Computed values

elementary step MoO2Cl2* → MoOCl2* + O* on Cl-covered Mo(110) with 8.0 preadsorbed Cl atoms per nm², supercell area of 1.12 nm² by RPBE//rev-vdW-DF2 (remark: the layer rearranges into a higher form than its reference, and a lower one may exist; the saddle has no imaginary mode on a rigid slab; the reactant is unbound in this method, so this means little) → activation energy (E_a) relative to the adsorbed reactant state 0.59 eV
*CH2NH2 → *CH2NH + *H on the N/Ti-terminated TiN(100) facet by rev-vdW-DF2 (remark: this method missed its lab check) → activation energy (E_a) relative to the adsorbed reactant state 1.25 eV
surface reaction Rh(CH3C(O)CHC(CH2)O)_ads → Rh_ads + CH3C(O)CHC(CH2)O_ads on Rh(111) by optB88-vdW//rev-vdW-DF2 (remark: the same calculation in rev-vdW-DF2 missed its lab check) → activation energy (E_a) relative to the adsorbed reactant state 0.71 eV
reaction Al(dmap)(CH3)2* → Al(dmap)(CH3)* + CH3* on Cu(111), dmap: 1-dimethylamino-2-propoxide by optB88-vdW//rev-vdW-DF2 (remark: the same calculation in rev-vdW-DF2 missed its lab check) → activation energy (E_a) relative to the adsorbed reactant state 0.65 eV, E_a,app (from the gas-phase reactant) -0.49 eV
reaction Co(CH2CHCH2)* → Co* + CH2CHCH2* on Si-terminated CoSi2(111) precovered with 16.1 Si per nm², supercell area of 1.12 nm² by rev-vdW-DF2 (remark: this method missed its lab check on clean surfaces' barriers) → activation energy (E_a) relative to the adsorbed reactant state 0.89 eV, reverse barrier referenced to the products adsorbed separately 0.61 eV, TS energy shift, covered minus clean surface, gas-referenced 0.43 eV
surface reaction CH2CO_ads → CH2_ads + CO_ads over Ir(111) by optB88-vdW//rev-vdW-DF2 (remark: the same calculation in rev-vdW-DF2 missed its lab check) → activation energy (E_a) relative to the adsorbed reactant state 0.48 eV, E_a,app (from the gas-phase reactant) -1.27 eV
reaction Ru(EtCp)2* → Ru(cyclo[C(CHCH3)CHCHCHCH])(EtCp)* + H* on Ru(0001) precovered with 0.6 (EtCp) per nm², supercell area of 1.59 nm² by RPBE//rev-vdW-DF2 (remark: the reactant is unbound in this method, so this means little) → activation energy (E_a) relative to the adsorbed reactant state 0.89 eV
CH3CH2CHCH* ⟶ CH3CHCHCH* + H* at the Si-terminated (011) facet of PtSi (lattice constants b < a < c) by rev-vdW-DF2 (remark: this method missed its lab check) → activation energy (E_a) relative to the adsorbed reactant state 0.73 eV
reaction SiH2Cl2* → SiHCl2* + H* on Ni/Si-terminated NiSi(111) precovered with 1.9 acac per nm², 1.54 nm² cell, acac: acetylacetonate by rev-vdW-DF2 (remark: this method missed its lab check on clean surfaces' barriers) → activation energy (E_a) relative to the adsorbed reactant state 0.02 eV, reverse barrier referenced to the products adsorbed separately 1.01 eV, E_a,app (from the gas-phase reactant) -0.50 eV
reaction AlH2(Me-amd)* → AlH(Me-amd)* + H* on Al/Ni-terminated NiAl(110), Me-amd: N,N'-dimethylacetamidinate by rev-vdW-DF2 (remark: this method missed its lab check) → activation energy (E_a) relative to the adsorbed reactant state 0.05 eV, E_a,app (from the gas-phase reactant) -2.10 eV
splitting of surface-bound Ir(CH2CCH2) into one iridium adatom and adsorbed CH2CCH2 on the silicon-terminated (011) face of IrSi (unit-cell edges b < a < c) by r2SCAN+rVV10//rev-vdW-DF2 (remark: the same calculation in rev-vdW-DF2 missed its lab check; DFT didn't follow the whole path) → activation energy (E_a) relative to the adsorbed reactant state 1.06 eV
*CH3 → *CH2 + *H on the Al/Rh-terminated RhAl(110) facet by optB88-vdW//rev-vdW-DF2 (remark: the same calculation in rev-vdW-DF2 missed its lab check) → activation energy (E_a) relative to the adsorbed reactant state 0.71 eV
the reaction CH3C(CH2)CH3* → CH3C(CH2)CH2* + H* on Si-terminated tetragonal MoSi2(112) by rev-vdW-DF2 (remark: this method missed its lab check) → activation energy (E_a) relative to the adsorbed reactant state 0.71 eV, E_a,app (from the gas-phase reactant) -0.48 eV
NH3_ads → NH2_ads + H_ads on aluminum-terminated Al3Ti(110) by optB88-vdW//rev-vdW-DF2 (remark: the same calculation in rev-vdW-DF2 missed its lab check) → activation energy (E_a) relative to the adsorbed reactant state 1.16 eV, E_a,app (from the gas-phase reactant) 0.34 eV
reaction Al(Me-amd)(CH3)* → Al(CH3)* + Me-amd* on Al-terminated θ-CuAl2(001), Me-amd: N,N'-dimethylacetamidinate by rev-vdW-DF2 (remark: this method missed its lab check) → activation energy (E_a) relative to the adsorbed reactant state 0.54 eV
breakup of surface-bound CNH2 into surface-bound CNH and H fragments on (021)-oriented, Si-terminated C49 TiSi2 (crystal axes chosen so that a < c < b) by optB88-vdW//rev-vdW-DF2 (remark: the same calculation in rev-vdW-DF2 missed its lab check) → activation energy (E_a) relative to the adsorbed reactant state 1.04 eV
Al(C2H5)Cl_ads → Al(C2H5)_ads + Cl_ads on aluminum-terminated RuAl(100) by r2SCAN+rVV10//rev-vdW-DF2 (remark: the same calculation in rev-vdW-DF2 missed its lab check) → activation energy (E_a) relative to the adsorbed reactant state 0.73 eV
reaction Ta(N(CH3)2)3(NH2)* → Ta(HN(CH3)2)(N(CH3)2)2(NH)* on N-terminated ε-TaN(10-11) by rev-vdW-DF2 (remark: this method missed its lab check) → activation energy (E_a) relative to the adsorbed reactant state 1.86 eV